When trigonal Ga2AlN3 [P-3m1] is calculated with DFT-PBE (remark: doubtful), the hole effective mass mh* harmonically averaged over directions is 0.734 m₀. We ran DFT (LDA) on trigonal AlB2N3 [P3m1] (remark: doubtful: it includes the strain energy of another functional's geometry) and found that its formation enthalpy is -0.97 eV atom⁻¹.